Computed values

Ag2In2Se3Te (C2) | HSE06 | lattice parameter a: 13.57 angstrom | b lattice parameter: 6.229 angstrom | cell length c: 6.294 angstrom | D_calc: 5.662 g/cm3 | average nearest-neighbor distance: 2.649 angstrom | conventional unit cell angle β: 116.8 °
tetragonal BrCl3CsMgRb (I4mm, #107), (001)-plane biaxial strain: +1% | LAK | V/N: 31.5 Å³ per atom
orthorhombic CdSe4TeZn4 (Imm2, #44) | HSE06 | calculated E_gap: 1.56 eV
tetragonal MoSi (P4/nmm, #129) | PBEsol | DOS within ~0.2 eV of EF: 0.354 states/eV per atom | mean carrier speed at the Fermi energy: 4.349 10⁵ m/s | direction-averaged Drude plasma frequency: 3.756 eV | bare in-plane plasma frequency ωp,ab: 3.881 eV | c-axis unscreened plasma energy: 3.495 eV | direction-averaged resistivity scaling figure of merit (ρ0λ): 17.98 10⁻¹⁶ Ω m²
rhombohedral Al2Ga2PSb3 (R3m, #160) | PBEsol | frequency of the lowest Γ-point optical mode (negative values denote imaginary frequencies): 38.57 1/cm
monoclinic CsH5K2Rb2 (C2/m, #12) | r²SCAN | frequency of the lowest Γ-point optical mode (negative values denote imaginary frequencies): 45.37 1/cm
orthorhombic GePb4Te5 (Immm, #71) | PET-OMat-S (machine-learned potential) | formation energy per atom: -0.33 eV atom⁻¹
cubic Pd3Se4V (P-43m, #215) | PET-OMat-S (machine-learned potential) (remark: without LO-TO splitting) | highest-frequency Γ mode without LO–TO splitting: 324 1/cm
tetragonal ordered Al0.5Ga0.5N (P-4m2, #115), SL with (m, n) = (3, 3) | mTASK | calculated E_gap: 3.70 eV
monoclinic AsNSr2Zn (P2_1/m, #11) | PBEsol | frequency of the lowest Γ-point optical mode (negative values denote imaginary frequencies): 64.51 1/cm
LiAgGa2Se4 (I-4) | HSE06 | polycrystalline longitudinal sound velocity: 3.847 km s⁻¹ | transverse sound velocity vt of the polycrystalline aggregate: 2.014 km s⁻¹ | Debye characteristic temperature from elastic data: 231.7 K
tetragonal Ge2LaPt2 (I4/mmm, #139) | r²SCAN | frequency of the lowest Γ-point optical mode (negative values denote imaginary frequencies): -61.77 1/cm